Calculated properties

MgAg₂TiS₄ (I4̄, #82) by PBEsol -> enthalpy of formation -0.84 eV atom⁻¹
Na₄Be₄As₃P (Imm2, #44) by PET-MAD-S 1.6+D3(BJ) (machine-learned potential) -> enthalpy of formation -0.55 eV atom⁻¹